DFT results

r2SCAN+rVV10 run on vacuum-separated HfO₂ (110) slab containing 8 cation layers and constructed from the monoclinic structure (space group P21/c), zero adsorbate coverage (remark: this method missed its lab check) finished: surface relaxation of the metal-layer spacing d_1,2 compared with the bulk crystal (first layer outermost, mean of both surfaces) = -16.5 %, surface relaxation of the metal-layer spacing d_2,3 compared with the bulk crystal (first layer outermost, mean of both surfaces) = 7.3 %, surface relaxation of the metal-layer spacing d_3,4 compared with the bulk crystal (first layer outermost, mean of both surfaces) = -5.2 %, surface relaxation of the metal-layer spacing d_4,5 compared with the bulk crystal (first layer outermost, mean of both surfaces) = 2.9 %